First-principles data

## clean Ru(0001), surface Ru atom (bonded to 9 Ru, and to C of the adsorbate; level with the adsorbate-free surface's top heavy atom; one of 2 alike) beside reacted W(CO)6 (split into C5O5W (on Ru) and CO (on Ru)), at a coverage of 0.99/nm²
r2SCAN on r2SCAN+rVV10 geometries results
remark: other products may be lower
ground-state Bader charge of Ru: 0.08 e
Bader charge on core-ionised Ru, counting the hole's positive charge: -0.21 e